Calculated properties

crystal, system, method, remark, shortest W-Al distance from the solute [Å], shortest W-Ru distance from the solute [Å], Bader charge of the W solute [e], Voronoi volume of the W solute [Å³]
W_Sc at the Al3Sc(111)//Ru(0001) CSL interface, "most stable solute site, one solute atom every 0.87 nm², 3:13 match of surface cells, rotated 16.1°, Ru strained 2.7% and 2.7% in-plane", r2SCAN, "an idealized interface, with no sites tried inside the Ru", 2.66, 2.89, -2.54, 15.4